Simulation summary

## tetragonal yttrium(III) oxide (space group P4̄2₁c, tetragonal), under biaxial strain of +1.6% in the (110) plane
GGA-PBEsol results
calculated band gap: 3.4 eV
measured: unstrained Y2O3 (Ia-3): band gap = 5.6 eV (approximate)

## trigonal Ga₂AlAs₃ (space group P3m1, trigonal)
PBE0@PBE results
calculated band gap: 2.2 eV

## orthorhombic TaNb₂WO₈ (space group Cmm2, orthorhombic)
r²SCAN results
calculated band gap: 0.0 eV

## rhombohedral GaAlN₂ (space group R3m, rhombohedral)
PBE0@PBE results
calculated band gap: 4.4 eV